Pt in place of one Si atom 4.6 Å below the Si/Ti-terminated C54-TiSi2(131) surface, axes a < b < c by rev-vdW-DF2 (remark: this method missed its lab check on pure metals) → E_sub (Pt replacing Si, solid Pt and Si as references) 0.75 eV
Si-terminated IrSi(011) slab with Br substituted at one Si site 2.7 Å below the surface, b < a < c setting by r²SCAN+rVV10 on rescaled rev-vdW-DF2 geometries (remark: the same calculation in rev-vdW-DF2 missed its lab check on pure metals; a whole plane shifted sideways, so it may depend on the slab's size) → Br-for-Si substitutional energy with μ(Br) = E(HBr, gas) − ½E(H₂, gas) and μ(Si) = E(solid Si) per atom 4.90 eV
Sb_W defect 1.5 Å below the W(100) surface by r²SCAN+rVV10 on rescaled rev-vdW-DF2 geometries (remark: the same calculation in rev-vdW-DF2 missed its lab check on pure metals) → E_subst for Sb replacing W, with μ(Sb) = E(SbH₃, gas) − (3/2)E(H₂, gas) and μ(W) = E(solid W) per atom 0.47 eV, segregation energy relative to the equivalent site 4.6 Å below the surface (negative if this site is favored) -0.69 eV
H_Ir defect 2.2 Å below the Ir(111) surface, H sits at the side of the vacancy, whose formation is included by RPBE on rescaled rev-vdW-DF2 geometries (remark: the same calculation in rev-vdW-DF2 missed its lab check on pure metals) → substitution energy (H taken from gaseous ½ H2, Ir returned to solid Ir) 1.30 eV, segregation energy relative to the equivalent site 4.4 Å below the surface (negative if this site is favored) -0.71 eV